Computed values

Task: estimate the r2SCAN+rVV10 result for Pd5GeTe2 (I4/mmm).
Answer: formation energy -0.37 eV atom⁻¹

Q: What does r2SCAN+rVV10 give for Li3VS4 (P-43m, cubic)?
A: The formation energy is -1.23 eV atom⁻¹.